## ordered Rb₀.₅Li₀.₅Br (space group No. 71), neutral lithium vacancy defect (Vac_Li), calculated in a cell of 40 atoms
HSE06 hybrid DFT results
theoretical widest gap near the Fermi level: 3.986 eV
theoretical gap between filled and empty levels: 1.484 eV
net spin moment of the cell: 1 μB
largest spin moment on one atom: 0.373 μB

## ordered In₁.₅Ga₀.₅O₃ (space group No. 148)
HISS results
theoretical widest gap near the Fermi level: 4.184 eV
theoretical gap between filled and empty levels: 4.184 eV